Relaxed structures from a DFT study of interstitial O near the interface of amorphous HfO2 on amorphous InGaZnO4

They can include metastable forms and reference structures, such as a clean host or a free molecule. Learned potentials proposed many of the starting structures, and made any amorphous part.

A periodic cell (Ga40Hf80In40O321Zn40, charge -2), relaxed in HSE06:
521
Lattice="11 11 0 -11 11 0 0 0 26.3517" pbc="T T T"
O 7.944 12.086 0.03
O -4.994 8.377 0.135
O 6.019 8.458 0.085
O -3.121 12.067 0.065
In 1.674 9.377 0.256
O 4.337 16.679 0.35
In 1.694 20.294 0.266
O 4.303 5.774 0.427
O -5.831 11.035 0.491
O 5.112 11.189 0.497
O 3.383 8.32 0.648
Ga 0.804 4.326 0.721
O -7.618 8.217 0.66
Ga 0.827 15.316 0.726
O -0.709 16.561 0.78
O -0.651 5.603 0.867
In -1.422 13.076 0.926
In -1.369 2.056 0.95
Zn -5.79 12.984 1.012
O 0.145 7.99 1.144
Zn 5.121 13.112 1.09
O 0.14 18.962 1.153
Zn 6.913 7.461 1.543
O -3.377 9.763 1.515
O 7.667 9.799 1.458
O -3.81 5.402 1.615
Zn -4.103 7.437 1.629
In 4.829 9.582 1.748
O -3.87 16.41 1.651
In -6.201 9.495 1.835
In -1.342 9.513 1.887
O -10.259 10.271 1.886
O 0.728 10.325 1.887
In -9.123 12.016 1.921
O 0.619 13.775 1.922
In -1.315 20.553 1.896
O 0.716 2.804 1.974
O 1.792 5.366 1.974
Zn 7.248 11.622 1.97
In 1.902 12.101 1.967
O 1.71 16.404 1.973
Zn -3.766 11.557 2.109
Ga -2.043 16.51 2.149
In 3.566 17.439 2.105
Ga -2.027 5.493 2.236
In 3.576 6.625 2.196
O -7.382 13.134 2.206
O -2.28 7.427 2.322
O -2.287 18.449 2.279
O 3.625 13.22 2.385
O -4.446 13.368 2.407
O 6.597 13.42 2.384
Ga 0.597 6.767 2.476
Ga 0.629 17.814 2.519
O -1.778 3.632 2.627
O 9.278 11.803 2.647
O -1.84 14.668 2.575
O 5.303 7.76 2.734
O -1.788 11.827 2.653
O -5.782 7.661 2.797
O -7.803 10.442 2.821
O 3.208 10.444 2.82
Zn 2.932 3.78 2.864
Zn -4.825 15.188 2.907
Zn 6.294 15.24 2.935
O 1.941 7.834 3.096
O 1.978 18.823 3.199
O 5.877 10.813 3.291
O 4.475 4.894 3.43
O -5.174 10.766 3.414
O 4.624 16.024 3.428
Ga 1.642 9.634 3.541
O -0.574 5.899 3.622
Ga -9.337 9.627 3.605
O -0.608 16.926 3.588
Zn 4.293 11.841 3.737
Zn -6.745 11.919 3.711
In 0.031 14.828 3.687
In 0.067 3.829 3.803
Zn 8.127 13.425 3.823
Zn 3.399 14.556 3.801
O -0.836 9.257 3.944
Zn -2.852 13.426 3.852
O -0.772 20.287 3.968
O -9.794 11.579 4.137
O 1.184 11.631 4.086
O -3.365 5.834 4.434
O 1.968 3.988 4.543
In -2.07 7.572 4.529
O -3.44 16.988 4.489
In -1.995 18.591 4.468
In -0.866 11.307 4.578
In -5.489 6.751 4.67
In 5.714 7.199 4.697
In 10.189 11.354 4.65
O 1.798 14.995 4.716
Ga 6.82 10.404 4.793
O 3.605 6.827 4.898
Ga -4.25 10.21 4.888
O -3.964 8.441 4.996
O 7.203 8.664 4.96
O -0.942 13.525 5.009
O -4.267 14.246 5.002
O 6.801 14.277 5.034
O 8.136 11.728 5.135
O -0.777 2.603 5.223
O -2.883 11.514 5.247
O 3.677 12.898 5.266
O 3.427 17.591 5.293
O 2.004 9.457 5.388
O -7.258 12.7 5.389
In 3.591 4.824 5.508
O -8.92 9.482 5.466
Ga -3.834 15.802 5.843
Ga -3.727 4.807 5.932
In 1.951 11.702 6.05
Zn 5.389 13.277 6.013
Ga 2.913 8.018 6.065
O 5.762 11.199 6.07
In -8.983 11.657 6.146
Zn -5.57 13.115 6.082
Ga -8.019 8.088 6.201
O 5.562 5.625 6.253
O -5.056 11.037 6.346
In 2.068 16.298 6.262
O -5.272 5.631 6.448
O -1.144 7.523 6.432
O -1.225 18.521 6.409
O -0.052 10.81 6.505
O 4.666 8.517 6.613
O -0.041 21.73 6.602
Zn 0.315 8.842 6.743
Ga -0.463 14.001 6.728
O -0.021 15.774 6.66
Zn 0.242 19.796 6.674
O -6.37 8.493 6.907
Ga -0.333 3.03 6.979
Ga 7.789 12.148 6.968
Ga -3.277 11.925 7.079
O 1.57 18.306 7.168
O 1.739 7.45 7.33
Ga 4.769 10.235 7.263
O -2.741 15.844 7.309
O 0.072 4.777 7.398
O -2.634 4.912 7.414
Ga -1.276 16.988 7.37
O 3.256 4.53 7.519
O 0.981 13.062 7.511
O 1.071 1.978 7.579
Ga -1.215 6.119 7.574
Zn 5.473 7.014 7.628
Ga -6.123 10.173 7.564
O 3.06 10.806 7.615
O 6.482 13.307 7.634
Zn -5.362 7.02 7.749
O 8.384 10.593 7.695
O -4.503 13.227 7.696
O -1.805 13.193 7.723
O -1.796 2.181 7.791
O -7.852 10.778 7.766
Zn 1.722 5.635 8.065
O -2.48 10.627 8.105
O 2.551 15.751 8.282
In -0.566 11.484 8.471
O 7.117 7.35 8.573
In 10.218 11.227 8.575
O -3.774 7.379 8.764
O 0.601 9.614 8.828
O 5.66 10.516 8.792
In -3.195 3.526 8.946
In -3.168 14.506 8.92
Zn 1.319 17.232 8.856
In 7.346 9.326 8.959
Zn 2.027 13.834 8.97
O 4.404 6.513 9.143
O -5.191 10.505 9.075
O -0.643 17.046 9.071
O 0.681 20.6 9.071
Zn 1.955 2.332 9.22
Ga 4.172 4.561 9.191
Ga 2.368 10.158 9.232
O -6.505 6.531 9.29
O -0.723 6.734 9.302
In -3.387 9.288 9.338
Ga -8.544 10.172 9.367
Zn 5.513 12.422 9.364
Zn -5.476 12.49 9.472
O -7.094 13.729 9.542
O 4.013 13.801 9.494
Ga 4.229 15.662 9.492
O -4.951 15.53 9.85
Ga -0.085 8.391 10.047
O 3.553 9.002 10.021
O 6.146 15.609 10.048
O 2.376 5.435 10.057
O -7.31 9.11 10.231
O 2.076 11.64 10.208
O 8.76 9.927 10.311
O -3.789 13.056 10.309
O 7.127 13.058 10.272
O -0.817 1.176 10.408
In 6.189 6.624 10.389
O -8.777 11.636 10.374
O -0.906 12.04 10.427
O 1.69 18.264 10.426
Ga 3.096 7.187 10.482
O -1.923 4.045 10.554
In -4.515 6.676 10.621
Ga 0.401 19.59 10.61
O -1.659 9.103 10.658
O -2.136 15.122 10.73
Ga 3.508 18.294 10.721
Ga -1.307 5.752 10.779
O 1.491 14.059 10.84
Ga -1.454 16.947 10.765
O 6.329 8.75 10.939
O 1.3 2.877 10.987
O 1.372 7.919 11.067
O -4.407 8.908 11.144
O 4.981 11.624 11.146
O 3.233 16.241 11.142
Ga 4.815 9.823 11.188
O -1.044 18.748 11.192
Ga -5.948 9.987 11.253
In 8.333 11.722 11.281
O -5.868 11.806 11.349
In -2.665 11.776 11.425
In 3.383 12.855 11.449
Zn 0.66 11.716 11.544
Zn 0.652 0.688 11.604
Ga 1.756 4.502 11.636
In -7.553 12.931 11.609
O -3.125 17.428 11.585
O -2.704 6.526 11.651
Zn -4.027 14.551 11.679
Ga 1.584 15.631 11.712
O 4.479 6.764 11.773
Zn 6.853 14.376 11.751
O 0.064 5.303 11.904
O -6.147 6.889 12.038
In 8.257 8.658 11.978
O -0.115 16.351 11.96
O 0.842 20.725 12.008
O 3.536 3.991 12.102
In -0.959 3.208 12.34
In -1.1 14.389 12.534
In -2.293 8.582 12.65
O 0.408 10.048 12.581
Ga 4.389 16.128 12.727
O 8.125 13.221 12.799
Ga 4.47 5.315 12.853
O 4.298 9.443 12.91
O -6.544 9.528 12.927
O 7.769 10.55 12.945
O -2.886 13.291 12.936
O 3.717 14.351 12.936
Ga 1.097 8.382 12.958
O -2.877 10.621 13.071
O 6.17 15.583 13.084
O -0.038 1.572 13.21
O 0.206 12.911 13.154
O -4.803 15.611 13.17
O 2.688 11.933 13.29
O 2.05 6.779 13.447
O -0.537 7.567 13.404
O -8.135 12.12 13.44
Zn -5.351 8.192 13.535
O 1.857 18.112 13.5
Ga 0.939 19.778 13.52
O 1.269 3.989 13.595
O 1.387 15.381 13.557
Zn -3.28 16.94 13.578
Zn -3.218 5.802 13.666
Zn 5.706 8.501 13.659
O 7.489 7.892 13.812
O -1.542 4.598 13.903
O -3.607 7.666 13.897
O -1.624 15.842 14.019
Hf 0.24 5.75 14.098
Zn -0.034 11.066 14.09
O -0.618 18.975 14.093
Hf 2.105 13.605 14.192
Hf 0.175 16.99 14.2
Zn 3.265 10.37 14.286
Zn -7.411 10.5 14.272
Hf 1.486 2.163 14.448
Hf 7.63 11.932 14.505
O 4.179 16.625 14.567
O 4.224 5.54 14.679
Hf -3.194 11.987 14.702
O 1.895 8.898 14.824
O -8.96 9.18 14.945
Zn 8.806 8.807 15.038
O 5.948 13.262 15.009
O -5.09 13.341 15.187
Hf 3.031 18.239 15.247
Hf 2.997 7.174 15.271
O 9.108 10.763 15.342
O -1.518 11.152 15.344
Hf 5.499 15.201 15.274
O 4.814 8.144 15.353
O -6.227 8.226 15.351
Hf -5.349 15.308 15.381
O -3.727 5.073 15.536
O 8.68 13.308 15.586
O 1.037 11.25 15.738
O -2.095 13.524 15.711
O -3.758 16.397 15.712
O 1.646 5.717 15.79
O -4.34 10.777 15.76
O 6.389 10.89 15.756
O -10.07 11.408 15.753
O 0.853 13.766 15.787
O 3.463 13.902 15.782
O 1.615 16.799 15.776
O -0.818 5.983 15.87
O -8.003 13.701 15.887
O 0.247 2.809 15.957
O -0.823 17.126 16.019
Hf -1.892 4.27 16.088
O 3.918 10.639 16.136
O -6.949 10.742 16.151
Hf -1.935 15.46 16.202
Hf -0.871 1.12 16.473
Hf 4.847 12.326 16.494
Hf -6.359 12.515 16.605
O 7.663 8.475 16.673
Hf -0.508 12.397 16.673
Hf 5.749 9.222 16.77
Hf -5.211 9.251 16.756
Hf 1.188 9.618 16.845
Hf 1.226 20.736 16.852
O -3.595 8.063 16.976
O 2.369 18.864 17.147
O 2.408 7.819 17.184
O -0.288 8.181 17.169
O -0.233 19.277 17.2
O -5.633 15.253 17.35
O 5.431 15.337 17.287
Hf 0.559 6.349 17.403
Hf 1.969 14.357 17.389
Hf 1.765 3.329 17.492
O -0.184 15.143 17.497
Hf 0.632 17.433 17.468
O -0.112 4.342 17.624
O -0.5 10.595 17.834
O -2.712 4.666 17.882
O -5.991 7.444 17.915
O 5.196 7.47 17.909
O 10.463 10.598 17.871
O -2.784 15.581 17.98
Hf -4.343 6.169 18.073
Hf -2.048 8.736 18.136
O -5.098 12.498 18.14
O 5.996 12.516 18.091
O -1.608 2.019 18.203
O 3.561 13.281 18.246
Hf -4.388 17.021 18.185
Hf -1.985 19.81 18.196
O 2.323 10.226 18.331
O -8.642 10.303 18.316
O -1.627 12.921 18.314
O -7.507 13.303 18.318
O 1.111 12.869 18.372
O 2.07 16.144 18.494
O 2.079 5.149 18.55
O 5.156 9.944 18.623
O -3.069 10.388 18.632
O 1.061 1.973 18.714
O -5.855 9.901 18.656
O 7.997 10.459 18.69
Hf -7.442 8.495 19.013
Hf 3.547 8.524 19.051
Hf 5.283 14.28 19.142
O -2.951 18.19 19.057
Hf -1.219 3.841 19.23
O -2.928 7.188 19.194
O -0.433 17.011 19.244
O -0.432 6.128 19.307
Hf -5.793 14.213 19.261
Hf -1.193 14.746 19.256
Hf -1.379 11.385 19.624
Hf 9.642 11.553 19.607
Hf 2.611 11.83 19.619
O -5.212 5.346 19.66
O 1.658 7.813 19.728
Hf -8.445 11.852 19.723
O -5.252 16.277 19.735
O 1.629 18.741 19.658
Hf -4.703 11.226 19.817
Hf 6.336 11.28 19.833
O -1.058 8.913 19.978
O -1.049 19.717 20.029
O 6.865 13.577 20.215
O -4.167 13.576 20.269
Hf 1.348 5.791 20.36
O -6.449 12.297 20.431
O 4.59 12.292 20.373
Hf 1.354 16.72 20.359
O -2.421 4.822 20.464
O -2.38 15.784 20.489
O -8.071 9.925 20.64
O 3.044 9.958 20.611
O -10.553 11.125 20.576
O 0.515 11.17 20.559
O 0.458 14.951 20.625
O -1.328 2.289 20.707
O 0.392 4.07 20.727
O -6.773 7.612 20.681
O 4.245 7.591 20.68
O -1.287 13.18 20.736
O 4.159 14.838 20.746
Hf -1.765 17.704 20.813
Hf -1.776 6.706 20.865
O -6.895 14.832 20.851
Hf 0.738 9.136 21.048
O -2.918 11.167 20.97
O 8.149 11.218 20.997
Hf 0.761 20.102 21.039
O 2.282 12.969 21.323
O -8.771 12.981 21.43
O -5.038 9.911 21.502
O 6.016 9.922 21.479
Hf 4.593 5.728 21.649
Hf 4.655 16.722 21.564
O 0.12 7.034 21.747
O 0.124 17.905 21.715
Hf -3.398 3.605 21.775
Hf 0.386 13.189 21.845
Hf -3.437 14.628 21.812
O -3.09 18.782 21.849
Hf 0.337 2.302 21.88
O -3.087 7.817 21.892
O 2.494 5.94 21.994
O 2.525 16.898 21.952
O -4.519 5.226 22.255
Hf -6.859 9.214 22.268
Hf 4.173 9.263 22.275
Hf 4.139 13.342 22.286
O -4.566 16.234 22.292
Hf 7.934 9.745 22.378
Hf -3.131 9.764 22.419
Hf -6.894 13.337 22.372
O 2.058 8.713 22.593
O -0.94 9.551 22.565
O 2.028 19.645 22.591
O -0.893 20.494 22.573
O -2.112 5.518 22.808
O 4.069 11.262 22.849
O -2.157 16.494 22.842
O -6.993 11.221 22.865
O -4.849 13.477 22.936
O 6.197 13.46 22.893
O -5.952 7.382 23.085
O 5.037 7.416 23.114
O -2.178 2.811 23.213
O -2.244 13.805 23.239
O 4.137 15.273 23.167
O 4.09 4.294 23.257
O 0.564 0.836 23.442
Hf 1.493 6.988 23.441
O 0.595 11.788 23.44
Hf 1.501 17.911 23.421
O 0.435 3.421 23.538
O 0.406 14.371 23.486
Hf -3.78 6.708 23.557
Hf -3.783 17.712 23.563
O -2.518 11.09 24.023
O 8.533 11.074 24.003
O -3.805 8.754 24.13
O 7.249 8.761 24.084
Hf -1.334 4.426 24.336
O -7.774 13.093 24.33
O 3.234 13.139 24.275
Hf -1.321 15.377 24.331
Hf -0.625 10.398 24.376
Hf -0.571 21.383 24.366
O -7.068 9.25 24.499
O 3.944 9.324 24.508
Hf 7.382 12.954 24.521
O 0.048 17.007 24.546
O 0.068 6.032 24.579
O -4.908 11.317 24.6
O 6.136 11.312 24.601
Hf -3.656 12.954 24.554
O 2.909 6.378 24.693
O 2.921 17.311 24.661
O -5.123 5.852 24.863
O 5.85 5.881 24.903
O 0.597 8.642 24.905
Hf -6.901 11.215 24.892
Hf 4.134 11.293 24.895
O 0.626 19.605 24.904
Hf 1.18 2.056 24.993
Hf 1.171 13.044 24.991
Hf 3.92 15.314 25.133
Hf 3.935 4.384 25.218
O -2.494 6.38 25.185
O -2.536 17.426 25.211
Hf -6.448 7.395 25.296
Hf 4.532 7.456 25.305
O -2.89 3.668 25.429
O -2.857 14.645 25.492
Hf 7.325 10.011 25.748
Hf -3.767 10.007 25.808
O -5.535 14.123 25.818
O 5.451 14.088 25.795
Hf -0.86 18.255 25.849
O -0.173 0.756 25.922
O -0.339 3.304 25.931
Hf -0.866 7.279 25.858
O -1.731 9.235 25.884
O -0.212 11.751 25.904
O -0.317 14.286 25.901
O -1.681 20.239 25.856
O 2.188 3.701 26.009
O 2.183 14.681 25.984
O -8.628 11.347 26.14
O 2.368 11.431 26.14
Zn -4.289 4.742 26.231
Zn -4.245 15.767 26.23
